Simulation summary

## cubic BN (F-43m) with S on 3.12% of the N sites (2.7×10²¹ cm⁻³), periodic array of neutral dopants, at the undoped r2SCAN lattice, no spin-orbit coupling
TASK on r²SCAN geometries results
remark: not checked against measurements
number of free electrons per dopant: 1

## F-43m GaSb containing 2.7×10²⁰ cm⁻³ of S_Sb defects (1.56% of Sb sites), ordered neutral dopants, r2SCAN+rVV10 lattice parameters of the pristine host, spin-orbit coupling neglected
r2SCAN results
remark: not checked against measurements
number of free electrons per dopant: 1

## 3C-SiC:Se (F-43m, [Se] = 1.5×10²¹ cm⁻³, 3.12% of C sites), neutral dopants in a periodic supercell, undoped r2SCAN lattice parameters, without SOC
LAK on r²SCAN geometries results
remark: not checked against measurements
number of free electrons per dopant: 2

## F-43m InSb containing 4.5×10²⁰ cm⁻³ of Ge_In defects (3.12% of In sites), ordered neutral dopants, r2SCAN+rVV10 lattice parameters of the pristine host, spin-orbit coupling neglected
LAK on r²SCAN geometries results
remark: not checked against measurements
number of free electrons per dopant: 1

## InGaZnO₄ in the R3m structure with 25% Sb occupancy of the Zn positions (dopant density 3.1×10²¹ cm⁻³), crystal with Ga and Zn in separate layers, neutral periodic doping, lattice not relaxed after doping (undoped r2SCAN), site symmetry 1, without SOC
LAK on r²SCAN geometries results
remark: not checked against measurements; the host is distorted throughout the cell; another form is close in energy, and other methods may prefer it; one dopant per cell can't show mixed charge states
number of free electrons per dopant: 1

## InGaZnO₄ in the R3m structure with 11.1% Y occupancy of the Zn positions (dopant density 1.4×10²¹ cm⁻³), crystalline, Ga and Zn in distinct layers, ordered neutral dopants, lattice constants fixed at pristine r2SCAN values, SOC neglected
HSE06 on r²SCAN geometries results
remark: not checked against measurements
number of free electrons per dopant: 1
calculated band gap of the undoped host: 2.995 eV

## In2O3 (Ia-3) with Mo on 1.56% of the In sites (4.8×10²⁰ cm⁻³), periodic array of neutral dopants, site beside 6 O, at the undoped r2SCAN lattice, site symmetry -3, no spin-orbit coupling
TASK on r²SCAN geometries results
remark: not checked against measurements; another form is close in energy, and other methods may prefer it; one dopant per cell can't show mixed charge states; dopant states pin the Fermi level, so the carrier count is an estimate
number of free electrons per dopant: 0.09

## F-43m CdTe containing 4.5×10²⁰ cm⁻³ of Al_Cd defects (3.12% of Cd sites), ordered neutral dopants, r2SCAN+rVV10 lattice parameters of the pristine host, spin-orbit coupling neglected
TASK on r²SCAN geometries results
remark: not checked against measurements
number of free electrons per dopant: 1

## β-phase Ga₂O₃ (C2/m) at a doping level of 1.6×10²¹ cm⁻³ (Ta substituting for 4.17% of the Ga atoms), neutral impurity under periodic boundary conditions, site surrounded by 6 O, site-symmetry group m (Cs), cell held at the undoped r2SCAN lattice, without spin-orbit coupling
TASK on r²SCAN geometries results
remark: not checked against measurements; one dopant per cell can't show mixed charge states; dopant states pin the Fermi level, so the carrier count is an estimate
number of free electrons per dopant: 0.74

## antimony-doped diamond (Fd-3m, 0.781% of C sites substituted, 1.4×10²¹ cm⁻³), neutral dopants in a periodic supercell, undoped r2SCAN lattice parameters, without SOC
LAK on r²SCAN geometries results
remark: not checked against measurements
number of free electrons per dopant: 1

## SnO2 (P42/mnm) with I on 3.12% of the O sites (1.7×10²¹ cm⁻³), periodic array of neutral dopants, at the undoped r2SCAN lattice, site symmetry m, no spin-orbit coupling
r2SCAN results
remark: not checked against measurements; the host is distorted throughout the cell; another form is close in energy, and other methods may prefer it
number of free electrons per dopant: 1

## bulk BP (F-43m) in which Si substitutes for 3.12% of the B (N_Si = 1.3×10²¹ cm⁻³), neutral dopants in a periodic supercell, undoped r2SCAN lattice parameters, without SOC
LAK on r²SCAN geometries results
remark: not checked against measurements
number of free electrons per dopant: 1

## Zn2SnO4 (P4122) with Cl on 6.25% of the O sites (3.1×10²¹ cm⁻³), periodic array of neutral dopants, site beside 3 Zn and 1 Sn, at the undoped r2SCAN lattice, no spin-orbit coupling
HSE06 on r²SCAN geometries results
remark: not checked against measurements
number of free electrons per dopant: 1
calculated band gap of the undoped host: 3.228 eV

## β-Ga2O3 (C2/m) with P on 1.67% of the Ga sites (6.3×10²⁰ cm⁻³), periodic array of neutral dopants, site beside 4 O, at the undoped r2SCAN lattice, site symmetry m, no spin-orbit coupling
TASK on r²SCAN geometries results
remark: not checked against measurements
number of free electrons per dopant: 2

## MgZnO2 (Pmc21) with F on 6.25% of the O sites (2.6×10²¹ cm⁻³), ordered alloy, periodic array of neutral dopants, site beside 2 Mg and 2 Zn, at the undoped r2SCAN lattice, site symmetry m, no spin-orbit coupling
TASK on r²SCAN geometries results
remark: not checked against measurements; another form is close in energy, and other methods may prefer it
number of free electrons per dopant: 1

## F-43m BAs containing 5.7×10²⁰ cm⁻³ of Si_B defects (1.56% of B sites), neutral dopants in a periodic supercell, undoped r2SCAN lattice parameters, without SOC
LAK on r²SCAN geometries results
remark: not checked against measurements
number of free electrons per dopant: 1

## In₂O₃:I (Ia-3, [I] = 4.8×10²⁰ cm⁻³, 1.04% of O sites), neutral dopants in a periodic supercell, undoped r2SCAN lattice parameters, without SOC
LAK on r²SCAN geometries results
remark: not checked against measurements
number of free electrons per dopant: 1

## cubic BN (F-43m) containing 2.7×10²¹ cm⁻³ substitutional Se on N sites (3.12% site fraction), neutral dopants in a periodic supercell, undoped r2SCAN lattice parameters, without SOC
TASK on r²SCAN geometries results
remark: not checked against measurements
number of free electrons per dopant: 1

## antimony-doped diamond (Fd-3m, 1.56% of C sites substituted, 2.8×10²¹ cm⁻³), neutral dopants in a periodic supercell, undoped r2SCAN lattice parameters, without SOC
r2SCAN results
remark: not checked against measurements
number of free electrons per dopant: 1

## bulk BP (F-43m) in which S substitutes for 6.25% of the P (N_S = 2.7×10²¹ cm⁻³), neutral dopants in a periodic supercell, undoped r2SCAN lattice parameters, without SOC
HSE06 on r²SCAN geometries results
remark: not checked against measurements
number of free electrons per dopant: 1
calculated band gap of the undoped host: 1.962 eV

## cubic BN (F-43m) with O on 1.56% of the N sites (1.3×10²¹ cm⁻³), periodic array of neutral dopants, at the undoped r2SCAN lattice, no spin-orbit coupling
HSE06 on r²SCAN geometries results
remark: not checked against measurements
number of free electrons per dopant: 1
calculated band gap of the undoped host: 5.786 eV

## substitutionally Al-doped w-CdSe (P6₃mc), Al_Cd at 2.78% site fraction of the Cd sublattice, 4.9×10²⁰ cm⁻³, ordered neutral dopants, r2SCAN+rVV10 lattice parameters of the pristine host, spin-orbit coupling neglected
HSE06 on r²SCAN geometries results
remark: not checked against measurements
number of free electrons per dopant: 1
calculated band gap of the undoped host: 1.556 eV

## F-43m GaSb containing 5.5×10²⁰ cm⁻³ of Te_Sb defects (3.12% of Sb sites), ordered neutral dopants, r2SCAN+rVV10 lattice parameters of the pristine host, spin-orbit coupling neglected
LAK on r²SCAN geometries results
remark: not checked against measurements
number of free electrons per dopant: 1

## MgZnO₂ in space group Pmc2₁ with 1.56% H substitution on the O sublattice, 6.6×10²⁰ cm⁻³, ordered alloy, periodic array of neutral dopants, site beside 2 Mg and 2 Zn, at the undoped r2SCAN lattice, site symmetry m, no spin-orbit coupling
r2SCAN results
remark: not checked against measurements; another form is close in energy, and other methods may prefer it
number of free electrons per dopant: 1

## α-Ga2O3 (R-3c) with Ti on 3.12% of the Ga sites (1.3×10²¹ cm⁻³), periodic array of neutral dopants, at the undoped r2SCAN lattice, site symmetry 1, no spin-orbit coupling
r2SCAN results
remark: not checked against measurements; another form is close in energy, and other methods may prefer it; one dopant per cell can't show mixed charge states; dopant states pin the Fermi level, so the carrier count is an estimate
number of free electrons per dopant: 0.03

## InGaZnO₄ in the R3m structure with 11.1% Ta occupancy of the Ga positions (dopant density 1.4×10²¹ cm⁻³), crystalline, separate Ga and Zn layers, periodic dopants (q = 0, site sym. m), undoped r2SCAN cell, w/o SOC
LAK on r²SCAN geometries results
remark: not checked against measurements; another form is close in energy, and other methods may prefer it
number of free electrons per dopant: 2